DFT results

## Mg4Rh3Cu (space group I4/mmm), (100) surface, 6.6 Å film
HSE06 results
remark: doubtful: it includes the strain energy of another functional's geometry
surface energy: 1.54 J/m2